DFT results

Within r2SCAN, quasi-harmonic to first order, SrCdSbH (space group P4/nmm) is found to have an αV/3 at room temperature (r2SCAN) of 18.8 ×10⁻⁶ K⁻¹, a thermodynamic Gruneisen parameter γth at room temperature from the r2SCAN meta-GGA of 1.33 and a constant-volume thermal pressure coefficient at room temperature from the r2SCAN functional of 1.94 MPa/K.

LaEu3Pd4 (space group Im-3m) was studied in r2SCAN, quasi-harmonic to first order, where its αV/3 at room temperature (r2SCAN) equals 16.7 ×10⁻⁶ K⁻¹, its r²SCAN mean coefficient of linear thermal expansion (CLTE) between 300 and 1000 K equals 17.0 ×10⁻⁶ K⁻¹, its thermodynamic Gruneisen parameter γth at room temperature from the r2SCAN meta-GGA equals 1.82 and its constant-volume thermal pressure coefficient at room temperature from the r2SCAN functional equals 3.22 MPa/K.

Within r2SCAN, quasi-harmonic to first order, Ni3InN (space group Pm-3m) is found to have an αV/3 at room temperature (r2SCAN) of 11.3 ×10⁻⁶ K⁻¹, a r²SCAN mean coefficient of linear thermal expansion (CLTE) between 300 and 1000 K of 12.5 ×10⁻⁶ K⁻¹ and a thermodynamic Gruneisen parameter γth at room temperature from the r2SCAN meta-GGA of 2.06.

BaMg2Ge2O7 (space group Cmcm) was studied in r2SCAN, quasi-harmonic to first order, where its αV/3 at room temperature (r2SCAN) equals 0.9 ×10⁻⁶ K⁻¹, its thermodynamic Gruneisen parameter γth at room temperature from the r2SCAN meta-GGA equals 0.11, its constant-volume thermal pressure coefficient at room temperature from the r2SCAN functional equals 0.22 MPa/K, its coefficient of thermal expansion αa in the a direction at room temperature calculated with r2SCAN equals 7.6 ×10⁻⁶ K⁻¹, its linear thermal expansion coefficient along the b axis at room temperature (r2SCAN) equals -22.7 ×10⁻⁶ K⁻¹ and its c-axis CTE at room temperature (r2SCAN) equals 17.9 ×10⁻⁶ K⁻¹.

Within r2SCAN, quasi-harmonic to first order, Zr3B4C (space group R-3m) is found to have an αV/3 at room temperature (r2SCAN) of 5.3 ×10⁻⁶ K⁻¹, a r²SCAN mean coefficient of linear thermal expansion (CLTE) between 300 and 1000 K of 6.8 ×10⁻⁶ K⁻¹, a thermodynamic Gruneisen parameter γth at room temperature from the r2SCAN meta-GGA of 1.42 and a constant-volume thermal pressure coefficient at room temperature from the r2SCAN functional of 3.65 MPa/K.

Within r2SCAN, quasi-harmonic to first order, Ho2CrO6 (space group C2/c) is found to have an αV/3 at room temperature (r2SCAN) of 12.3 ×10⁻⁶ K⁻¹, a r²SCAN mean coefficient of linear thermal expansion (CLTE) between 300 and 1000 K of 13.4 ×10⁻⁶ K⁻¹, a thermodynamic Gruneisen parameter γth at room temperature from the r2SCAN meta-GGA of 1.83 and a constant-volume thermal pressure coefficient at room temperature from the r2SCAN functional of 4.78 MPa/K.

VCoB3 (space group Cmcm) was studied in r2SCAN, quasi-harmonic to first order, where its αV/3 at room temperature (r2SCAN) equals 6.1 ×10⁻⁶ K⁻¹, its r²SCAN mean coefficient of linear thermal expansion (CLTE) between 300 and 1000 K equals 8.1 ×10⁻⁶ K⁻¹, its thermodynamic Gruneisen parameter γth at room temperature from the r2SCAN meta-GGA equals 1.55 and its constant-volume thermal pressure coefficient at room temperature from the r2SCAN functional equals 5.37 MPa/K.

Within r2SCAN, quasi-harmonic to first order, Cs2NbSbO6 (space group P2_1/m) is found to have an αV/3 at room temperature (r2SCAN) of 17.3 ×10⁻⁶ K⁻¹, a r²SCAN mean coefficient of linear thermal expansion (CLTE) between 300 and 1000 K of 18.2 ×10⁻⁶ K⁻¹, a thermodynamic Gruneisen parameter γth at room temperature from the r2SCAN meta-GGA of 1.05 and a constant-volume thermal pressure coefficient at room temperature from the r2SCAN functional of 1.69 MPa/K.